Calculated properties

MnNiB2P2 [Pm] by PET-OMat-S (machine-learned potential) => E_form 0.0 eV atom⁻¹
rhombohedral Hf₄TaC₅ [R-3m, no. 166], -1% biaxial strain parallel to (10-10) by PBEsol => DOS near E_F (about ±0.2 eV) 0.212 states/eV per atom, strain energy E_s 4.697 meV per atom, average of the two in-plane principal stresses (tension taken as positive) -6.301 GPa
Cu2O [Pn-3m], +1.5% uniaxial strain along [111] by rigid-ion Morse (force field) => lowest Γ-point phonon frequency excluding acoustic modes (imaginary reported as negative) -29.93 cm^-1
cubic Ba₂GaTaO₆ [Fm-3m, no. 225] by GW (G₀W₀@PBE) => calculated minimum direct band gap 5.402 eV
orthorhombic Ti₅Mo₂C₃N₄ [Imm2, no. 44], +1.5% biaxial strain parallel to (100) by PET-OMAD-S (machine-learned potential) => strain energy E_s 7.210 meV per atom, average of the two in-plane principal stresses (tension taken as positive) 7.793 GPa
monoclinic TaNbO₅ [Pm, no. 6], +1.2% biaxial strain parallel to (001) by revPBE => calculated energy band gap 1.6 eV
monoclinic ordered Sn₁.₅Ge₀.₅SiN₄ [Pm, no. 6] by GLLB-SC => electron band mass 0.27 mₑ
hexagonal HfC₂ [P6/mmm, no. 191] by PBE => basal-plane ρλ 6.509 10⁻¹⁶ Ω m², (ρλ)_c 10.18 10⁻¹⁶ Ω m²